Calculated properties

AlSb grown at 550 °C (anion share 0) with Zn at a doping level of 10^18.85 cm⁻³ was studied in VASP (PBEsol with hybrid band edges), where its log₁₀(p/cm⁻³) equals 18.85, its acceptor energy level equals 0.0335 eV, its log₁₀ of the charge carried by compensating defects in e per cm³ equals 16.1 and its supersaturation (μ − μ$_{sat}$) equals 0.00909 eV.

perovskite KMgF3 in Pm-3m was studied in an optimally tuned hybrid, where its calculated E$_g$ equals 13.17 eV.

the −2.5% strained Si-terminated 3C-SiC(111) surface functionalized with ⅔ CN and ⅓ CH$_3$ was studied in VASP (PBE), where its E$_{graft}$ equals 0.581 eV per site, its IE equals 8.80 eV and its electron affinity χ equals 7.64 eV.

Within r2SCAN+rVV10, KTh$_4$Ni$_4$ in Pmmn (spin-restricted) is found to have a density of 8.80 g/cc, a cohesive energy of 5.37 eV/atom and a density of states at the Fermi energy of 0.795 per eV per atom.

Within r2SCAN+rVV10, orthorhombic antiperovskite Ba$_3$SiO(100) surface is found to have an ionization energy of 1.78 eV.

Within r2SCAN+rVV10, BaLa$_2$C$_6$(001) surface in Fmmm is found to have a specific surface energy of 0.74 J/m^2.

NaCl-type thallium iodide was studied in r2SCAN, where its G-modulus equals 6 GPa and its elastic modulus equals 17 GPa.

Within r2SCAN, magnesium tantalate(110) surface in P4$_2$/mnm is found to have a specific surface energy of 1.05 J/m^2.

Within r2SCAN, thallium metavanadate in Pbcm is found to have a calculated E$_g$ of 3.11 eV.

RhTeI in P$\bar{3}$m1 was studied in vdW-DF-cx, where its ΔE$_f$ equals -0.32 eV/atom.

B-doped (10^20.21 cm⁻³) SiGe with x_Ge = 7% and a growth temperature of 450 °C was studied in VASP (PBEsol with hybrid band edges), where its log₁₀(p/cm⁻³) equals 20.20, its acceptor energy level equals 0.0260 eV and its supersaturation (μ − μ$_{sat}$) equals 0.781 eV.

SrRh$_2$Ge$_2$(103) surface in I4/mmm was studied in r2SCAN, where its specific surface energy equals 1.12 J/m^2.

GaP grown cation-first on Si$_7$Ge that is strained by +1% was studied in PBEsol, where its absolute barrier strain equals 1.49 %.

Rb$_8$Sb$_2$O$_9$ in P$\bar{1}$ was studied in r2SCAN, where its volume equals 23.5 A^3/atom.

Ba$_3$Ag$_4$S$_5$ in P$\bar{1}$ (element: Ag, temperature: 600, vacancies: 0) was studied in PET-MAD corrected by r2SCAN+rVV10, by classical dynamics, where its log Ag tracer diffusivity (or upper bound) in the defect-free crystal at 600 K equals -5.10 log₁₀ of cm²/s, its log₁₀ σ_Ag (ionic, 600 K, perfect crystal, MD with DFT-corrected potential, value or upper limit) equals -0.28 S/cm and its activation energy of silver self-diffusion in the defect-free crystal from molecular dynamics with a DFT-corrected interatomic potential equals 0.13 eV.

Within VASP (PBEsol, Makov-Payne), isolated zirconium in 4-nm-thick HfO$_2$ atop 1.4-nm-thick SiO$_2$ is found to have a binding energy E$_{bind}$ of 0.000 eV, a log10 ΔV$_T$ [mV] of -0.201, a log10 of the gate leakage J$_{leak}$ in A cm⁻² of -4.50 and a log10 of the random telegraph noise in µV of 2.50.

Within r2SCAN, RePt$_3$ in P6$_3$/mmc is found to have a ΔE$_f$ of -0.09 eV/atom.

Within PBEsol, harmonic, TiSiSe in P4/nmm is found to have a minimum PBEsol ω$_{opt}$ at Γ (< 0 if imaginary) of 137 cm^-1, an ω$_{max}$(Γ) (PBEsol, no NAC) of 405 cm^-1, a PBEsol-calculated frequency of the lowest-lying cell-doubling phonon (negative for an unstable mode) of 82 cm^-1, a PBEsol frequency of the most unstable phonon mode (negative, or 0 if no mode is unstable) of 0 cm^-1, a highest phonon frequency calculated with PBEsol of 457 cm^-1 and an average phonon wavenumber in GGA-PBEsol of 244 cm^-1.

(Mg, Te) co-doped GaP–45% InP (10^18.85 cm⁻³ Mg, 10^18.8 cm⁻³ Te) annealed at 475 °C after growth at 1000 °C in 10^−1 bar of hydrogen at anion share 0.5 was studied in VASP (PBEsol), where its log₁₀(p/cm⁻³) equals 17.88, its log₁₀ solid solubility (cm⁻³) equals 19.51 and its supersaturation (μ − μ$_{sat}$) equals -0.170 eV.

Within PBE, the (10-11) surface of LaRh3B2 in P6/mmm is found to have a specific surface energy of 1.39 J/m^2.

Within r2SCAN with spin-orbit coupling, ΔSCF scaled to measurement, SrLu2O4 in Pnma (ion: Sb3+) is found to have an A-band (¹S_0 → ³P_1) absorption energy E$_A$ of trivalent antimony of 3.68 eV and an E$_{em}$(Sb³⁺) of 2.27 eV.

GaN:(Si–Ge) was studied in VASP (PBE+U), where its trap energy E$_T$ − E$_V$ equals 1.006 eV, its temperature of the DLTS peak equals 611 K, its emission energy equals 2.00 eV and its radiative electron capture rate constant equals 1.86 10⁻¹³ cm³/s.

Within r2SCAN, RhIrGa$_2$ in Fm$\bar{3}$m is found to have a volume of 13.7 A^3/atom.

TiMoN2 in P63/mmc was studied in r2SCAN, where its net spin moment equals 0.00 μB per atom.